DFT results

Crystal & Space group & Theory & Result \\
\hline
La₆Mg₂₃Ge & Fm3̄m & r²SCAN & V_zz(La) -0.82 ×10²¹ V/m²; La quadrupolar asymmetry parameter η_Q 0.00; size of the La NMR quadrupolar coupling C_Q 4.09 MHz; highest La NQR frequency 0.876 MHz; V_zz(Ge) 0.00 ×10²¹ V/m² \\
Fe(SO₄)₂ & C2/m & r2SCAN+U+rVV10 & V_zz(Fe) -5.30 ×10²¹ V/m²; Fe quadrupolar asymmetry parameter η_Q 0.88; V_zz(S) -5.06 ×10²¹ V/m²; S quadrupolar asymmetry parameter η_Q 0.43; size of the S NMR quadrupolar coupling C_Q 8.49 MHz; highest S NQR frequency 4.38 MHz \\
Nb2InC MAX phase & P63/mmc & r²SCAN & V_zz(Nb) 3.92 ×10²¹ V/m²; Nb quadrupolar asymmetry parameter η_Q 0.00; size of the Nb NMR quadrupolar coupling C_Q 30.3 MHz; highest Nb NQR frequency 5.06 MHz; V_zz(In) -21.1 ×10²¹ V/m²; In quadrupolar asymmetry parameter η_Q 0.00 \\
RbV₂WO₈ & C2/m & r2SCAN+U & V_zz(Rb) -1.70 ×10²¹ V/m²; Rb quadrupolar asymmetry parameter η_Q 0.39; size of the Rb NMR quadrupolar coupling C_Q 5.48 MHz; highest Rb NQR frequency 2.81 MHz; V_zz(V) -1.71 ×10²¹ V/m²; V quadrupolar asymmetry parameter η_Q 0.84 \\
NbRhAs₂ & Pnma & r²SCAN & V_zz(Nb) -3.74 ×10²¹ V/m²; Nb quadrupolar asymmetry parameter η_Q 0.07; size of the Nb NMR quadrupolar coupling C_Q 29.0 MHz; highest Nb NQR frequency 4.82 MHz; V_zz(Rh) -3.58 ×10²¹ V/m²; Rh quadrupolar asymmetry parameter η_Q 0.53 \\
Mg3ZnSe4 & P-43m & r2SCAN+rVV10 & V_zz(Mg) 0.30 ×10²¹ V/m²; Mg quadrupolar asymmetry parameter η_Q 0.00; size of the Mg NMR quadrupolar coupling C_Q 1.43 MHz; highest Mg NQR frequency 0.430 MHz; V_zz(Zn) 0.00 ×10²¹ V/m²; V_zz(Se) 8.93 ×10²¹ V/m² \\
Cs2YP2S7 & C2 & r2SCAN+rVV10 & V_zz(Y) -5.58 ×10²¹ V/m²; Y quadrupolar asymmetry parameter η_Q 0.35 \\
Ca₆Bi₂ON & Fm3̄m & r²SCAN & V_zz(N) 0.00 ×10²¹ V/m² \\
LaZrNi₈B₂ & P6/mmm & r²SCAN & V_zz(La) 3.78 ×10²¹ V/m²; La quadrupolar asymmetry parameter η_Q 0.00; size of the La NMR quadrupolar coupling C_Q 18.9 MHz; highest La NQR frequency 4.04 MHz; V_zz(Zr) 6.49 ×10²¹ V/m²; Zr quadrupolar asymmetry parameter η_Q 0.00 \\
melilite-type Y₂Be₂GeO₇ & - & r²SCAN & V_zz(Ge) -0.46 ×10²¹ V/m²; Ge quadrupolar asymmetry parameter η_Q 0.00; size of the Ge NMR quadrupolar coupling C_Q 2.19 MHz; highest Ge NQR frequency 0.365 MHz \\
Ag₅Au₄Zn₄ & I4/m & r²SCAN & V_zz(Zn) 1.73 ×10²¹ V/m²; Zn quadrupolar asymmetry parameter η_Q 0.94; size of the Zn NMR quadrupolar coupling C_Q 5.10 MHz; highest Zn NQR frequency 1.36 MHz \\
SrSnTeO₆ & P3̄1c & r²SCAN & V_zz(Sr) -3.56 ×10²¹ V/m²; Sr quadrupolar asymmetry parameter η_Q 0.00; size of the Sr NMR quadrupolar coupling C_Q 26.2 MHz; highest Sr NQR frequency 4.37 MHz; V_zz(Sn) 5.89 ×10²¹ V/m²; Sn quadrupolar asymmetry parameter η_Q 0.00 \\
Rb₂AgYCl₆ & P2₁/c & r2SCAN+rVV10 & V_zz(Y) 0.47 ×10²¹ V/m²; Y quadrupolar asymmetry parameter η_Q 0.64 \\
YMn₉Si₄ & I4/mcm & r²SCAN & V_zz(Y) 1.54 ×10²¹ V/m²; Y quadrupolar asymmetry parameter η_Q 0.00; V_zz(Si) -2.33 ×10²¹ V/m²; Si quadrupolar asymmetry parameter η_Q 0.79 \\
Bi₆AtO₁₂ & R3̄ & r2SCAN+rVV10 & V_zz(Bi) -21.6 ×10²¹ V/m²; Bi quadrupolar asymmetry parameter η_Q 0.68; size of the Bi NMR quadrupolar coupling C_Q 220 MHz; highest Bi NQR frequency 35.3 MHz; V_zz(At) -1.33 ×10²¹ V/m²; At quadrupolar asymmetry parameter η_Q 0.00 \\
Rb2O2 & Immm & r²SCAN & V_zz(Rb) 1.35 ×10²¹ V/m²; Rb quadrupolar asymmetry parameter η_Q 0.64; size of the Rb NMR quadrupolar coupling C_Q 4.37 MHz; highest Rb NQR frequency 2.33 MHz; V_zz(O) 29.8 ×10²¹ V/m²; O quadrupolar asymmetry parameter η_Q 0.06 \\